Computed values

With PET-OMAD-S (machine-learned potential), we obtain for hexagonal close-packed lithium an elastic constant C44 of 4.72 GPa, a highest zone-centre vibration of the computed cell of 326.1 cm⁻¹, a Poisson's ratio (Hill average) of 0.344, a longitudinal speed of sound in a polycrystal of 5.755 km/s, a transverse speed of sound in a polycrystal of 2.809 km/s and an elastic Debye temperature of 344.6 K. Experimentally, it has a Debye temperature of 355 K (hcp, calorimetric). Experimentally, Li (Im-3m) has a longitudinal speed of sound of 6000 m/s, or 6 km/s and a transverse speed of sound of 2820 m/s (at 12 MHz). Experimentally, Li (bcc, Im-3m) has a Poisson's ratio of 0.359.
With PET-MAD-S 1.6 (machine-learned potential), we obtain for BaCd$_{2}$AgGe (No. 107) an elastic constant C44 of 28.47 GPa, a Poisson's ratio (Hill average) of 0.290, a longitudinal speed of sound in a polycrystal of 3.361 km/s, a transverse speed of sound in a polycrystal of 1.828 km/s and an elastic Debye temperature of 207.1 K.
With MACE-MPA-0+D3(BJ) (machine-learned potential), we obtain for KZn4P2As (P4/mmm, #123) an elastic constant C44 of 10.91 GPa, a Poisson's ratio (Hill average) of 0.347, a longitudinal speed of sound in a polycrystal of 3.965 km/s, a transverse speed of sound in a polycrystal of 1.919 km/s and an elastic Debye temperature of 234.7 K.
With EAM (force field), we obtain for ZrTiAg (No. 123) an elastic constant C44 of 56.80 GPa, a Poisson's ratio (Hill average) of 0.371, a longitudinal speed of sound in a polycrystal of 4.553 km/s, a transverse speed of sound in a polycrystal of 2.062 km/s and an elastic Debye temperature of 256.8 K.
With DFT (PBEsol), we obtain for BeCu2SnTe4 (I-4) an elastic constant C44 of 34.02 GPa, a Poisson's ratio (Hill average) of 0.302, a longitudinal speed of sound in a polycrystal of 3.866 km/s, a transverse speed of sound in a polycrystal of 2.061 km/s and an elastic Debye temperature of 230.3 K.
With PET-OMAD-S (machine-learned potential), we obtain for Sc$_{3}$CuIn$_{3}$Si$_{2}$ (No. 189) an elastic constant C44 of 54.70 GPa, a Poisson's ratio (Hill average) of 0.300, a longitudinal speed of sound in a polycrystal of 4.986 km/s, a transverse speed of sound in a polycrystal of 2.662 km/s and an elastic Debye temperature of 333.9 K.
Calculations on Ta$_{2}$Nb$_{4}$C$_{3}$N$_{3}$ (No. 156) with MACE-MPA-0 (machine-learned potential) yield an elastic constant C44 of 133.9 GPa, a Poisson's ratio (Hill average) of 0.302, a longitudinal speed of sound in a polycrystal of 7.137 km/s, a transverse speed of sound in a polycrystal of 3.803 km/s and an elastic Debye temperature of 567.2 K.
With PET-OMAD-S (machine-learned potential), we obtain for 2H-gallium arsenide an elastic constant C44 of 30.46 GPa, a Poisson's ratio (Hill average) of 0.262, a Vickers hardness (empirical estimate) of 5.546 GPa, a longitudinal speed of sound in a polycrystal of 4.643 km/s, a transverse speed of sound in a polycrystal of 2.636 km/s and an elastic Debye temperature of 308.1 K. Experiment gives GaAs (F-43m) a Poisson's ratio of 0.24, a longitudinal speed of sound of 5.24 km/s and a transverse speed of sound of 3.35 km/s (single crystal, 300 K, piezoelectrically active shear mode). Experiment gives GaAs (sphalerite, F-43m) a Vickers hardness of 7.5 GPa (50 g load). Experiment gives GaAs (zincblende, F-43m) a Debye temperature of 340 K.
Calculations on CdHg2Zn3Se6 (P3m1) with PET-MAD-S 1.6+D3(BJ) (machine-learned potential) yield an elastic constant C44 of 17.16 GPa, a Poisson's ratio (Hill average) of 0.339, a longitudinal speed of sound in a polycrystal of 3.560 km/s, a transverse speed of sound in a polycrystal of 1.757 km/s and an elastic Debye temperature of 199.5 K.
Calculations on ordered Sc$_{0.5}$In$_{0.5}$N (No. 160) with MACE-MPA-0 (machine-learned potential) yield an elastic constant C44 of 33.87 GPa, a Poisson's ratio (Hill average) of 0.344, a longitudinal speed of sound in a polycrystal of 5.785 km/s, a transverse speed of sound in a polycrystal of 2.824 km/s and an elastic Debye temperature of 379.6 K.
With PET-OMAD-S (machine-learned potential), we obtain for AlAs (P42/mnm) an elastic constant C44 of 29.55 GPa, a Poisson's ratio (Hill average) of 0.375 and a Vickers hardness (empirical estimate) of 2.550 GPa. In experiments on AlAs (sphalerite, F-43m), the microindentation hardness is 500 kgf/mm². In experiments on AlAs (zincblende, F-43m), the Poisson's ratio is 0.26.
With rev-vdW-DF2, we obtain for PdInSn (No. 216) an elastic constant C44 of 25.96 GPa, a Poisson's ratio (Hill average) of 0.356, a longitudinal speed of sound in a polycrystal of 3.699 km/s, a transverse speed of sound in a polycrystal of 1.748 km/s and an elastic Debye temperature of 207.7 K.
With DFT (PBEsol), we obtain for ordered Cd$_{0.5}$Hg$_{0.5}$Se$_{0.25}$Te$_{0.75}$ (No. 156) an elastic constant C44 of 11.21 GPa, a Poisson's ratio (Hill average) of 0.359, a longitudinal speed of sound in a polycrystal of 2.974 km/s, a transverse speed of sound in a polycrystal of 1.393 km/s and an elastic Debye temperature of 145.7 K.
With PET-OMat-S (machine-learned potential), we obtain for MgZn$_{5}$Se$_{4}$Te$_{2}$ (No. 156) an elastic constant C44 of 16.21 GPa, a Poisson's ratio (Hill average) of 0.311, a longitudinal speed of sound in a polycrystal of 3.943 km/s, a transverse speed of sound in a polycrystal of 2.064 km/s and an elastic Debye temperature of 231.4 K.
With PET-MAD-S 1.6 (machine-learned potential), we obtain for ordered Sn$_{0.5}$Ge$_{0.2}$Si$_{0.3}$ (No. 160) an elastic constant C44 of 23.26 GPa, a Poisson's ratio (Hill average) of 0.294, a Vickers hardness (empirical estimate) of 3.736 GPa, a longitudinal speed of sound in a polycrystal of 4.167 km/s, a transverse speed of sound in a polycrystal of 2.251 km/s and an elastic Debye temperature of 246.4 K.
With PET-OMat-S (machine-learned potential), we obtain for CdSnAsSb (R3m) an elastic constant C44 of 9.80 GPa, a Poisson's ratio (Hill average) of 0.320, a longitudinal speed of sound in a polycrystal of 3.249 km/s, a transverse speed of sound in a polycrystal of 1.671 km/s and an elastic Debye temperature of 173.8 K.
With PET-OMat-S (machine-learned potential), we obtain for CdZn2Te3 (P31m) an elastic constant C44 of 15.63 GPa, a Poisson's ratio (Hill average) of 0.299, a longitudinal speed of sound in a polycrystal of 3.408 km/s, a transverse speed of sound in a polycrystal of 1.826 km/s and an elastic Debye temperature of 191.8 K.
Calculations on ordered Hf$_{0.5}$Zr$_{0.5}$Mo (No. 123) with HSE06 hybrid DFT yield an elastic constant C44 of -17.36 GPa.
With MACE-MPA-0 (machine-learned potential), we obtain for CaAgCdSi$_{2}$ (No. 119) an elastic constant C44 of 28.03 GPa, a Poisson's ratio (Hill average) of 0.312, a longitudinal speed of sound in a polycrystal of 4.575 km/s, a transverse speed of sound in a polycrystal of 2.393 km/s and an elastic Debye temperature of 291.4 K.
Calculations on Zr6PdSi2 (P-62m) with PET-MAD-S 1.6 (machine-learned potential) yield an elastic constant C44 of 64.08 GPa, a Poisson's ratio (Hill average) of 0.302, a longitudinal speed of sound in a polycrystal of 5.211 km/s, a transverse speed of sound in a polycrystal of 2.777 km/s and an elastic Debye temperature of 340.1 K.
With DFT (PBEsol), we obtain for MgHf$_{2}$C (No. 194) an elastic constant C44 of 15.73 GPa and a Poisson's ratio (Hill average) of 0.318.
With MACE-MPA-0+D3(BJ) (machine-learned potential), we obtain for RbNaPtH$_{2}$ (No. 160) an elastic constant C44 of 1.10 GPa, a Poisson's ratio (Hill average) of 0.449, a longitudinal speed of sound in a polycrystal of 2.261 km/s, a transverse speed of sound in a polycrystal of 0.690 km/s and an elastic Debye temperature of 81.96 K.
Calculations on La$_{2}$GaSi$_{2}$ (No. 127) with HSE06 hybrid DFT yield an elastic constant C44 of 67.48 GPa, a Poisson's ratio (Hill average) of 0.248, a longitudinal speed of sound in a polycrystal of 4.451 km/s, a transverse speed of sound in a polycrystal of 2.575 km/s and an elastic Debye temperature of 294.3 K.
With MACE-MPA-0 (machine-learned potential), we obtain for MgAgInGa (No. 8) an elastic constant C44 of 13.80 GPa, a Poisson's ratio (Hill average) of 0.391, a longitudinal speed of sound in a polycrystal of 3.158 km/s, a transverse speed of sound in a polycrystal of 1.337 km/s and an elastic Debye temperature of 161.1 K.
Calculations on B$_{3}$N$_{2}$P (No. 119) with PET-OMat-S (machine-learned potential) yield an elastic constant C44 of 234.7 GPa, a Poisson's ratio (Hill average) of 0.181, a Vickers hardness (empirical estimate) of 31.19 GPa, a longitudinal speed of sound in a polycrystal of 12.69 km/s, a transverse speed of sound in a polycrystal of 7.920 km/s and an elastic Debye temperature of 1317 K.
Calculations on Mn$_{3}$Pd$_{2}$ (No. 123) with PET-OMat-S (machine-learned potential) (remark: not the ground state) yield an elastic constant C44 of 74.94 GPa, a Poisson's ratio (Hill average) of 0.327, a longitudinal speed of sound in a polycrystal of 4.723 km/s, a transverse speed of sound in a polycrystal of 2.397 km/s and an elastic Debye temperature of 326.4 K.
Calculations on zirconium germanate (No. 119) with rigid-ion Morse (force field) (remark: doubtful: it relaxed to a cell whose proportions differ from the given one's by over 8%) yield an elastic constant C44 of 60.74 GPa, a Poisson's ratio (Hill average) of 0.331, a longitudinal speed of sound in a polycrystal of 7.997 km/s, a transverse speed of sound in a polycrystal of 4.020 km/s and an elastic Debye temperature of 581.1 K.
Calculations on CdGaSbSe (No. 160) with PET-OMAD-S (machine-learned potential) yield an elastic constant C44 of 17.53 GPa, a Poisson's ratio (Hill average) of 0.310, a longitudinal speed of sound in a polycrystal of 3.699 km/s, a transverse speed of sound in a polycrystal of 1.942 km/s and an elastic Debye temperature of 212.1 K.
With MACE-MPA-0 (machine-learned potential), we obtain for TaNbInC (No. 164) an elastic constant C44 of 73.40 GPa, a Poisson's ratio (Hill average) of 0.288, a longitudinal speed of sound in a polycrystal of 5.196 km/s, a transverse speed of sound in a polycrystal of 2.837 km/s and an elastic Debye temperature of 372.8 K.
With PET-MAD-S 1.6 (machine-learned potential), we obtain for SrMg$_{2}$Pb$_{2}$ (No. 139) an elastic constant C44 of 3.61 GPa, a Poisson's ratio (Hill average) of 0.421, a longitudinal speed of sound in a polycrystal of 2.628 km/s, a transverse speed of sound in a polycrystal of 0.973 km/s and an elastic Debye temperature of 104.8 K.
Calculations on SiSbSe$_{3}$ (No. 148) with SevenNet-0+D3(BJ) (machine-learned potential) yield an elastic constant C44 of 8.47 GPa and a Poisson's ratio (Hill average) of 0.290.
Calculations on Pt$_{4}$Pd$_{3}$Al (No. 139) with SevenNet-0 (machine-learned potential) yield an elastic constant C44 of 62.94 GPa, a Poisson's ratio (Hill average) of 0.386, a longitudinal speed of sound in a polycrystal of 3.782 km/s, a transverse speed of sound in a polycrystal of 1.630 km/s and an elastic Debye temperature of 220.3 K.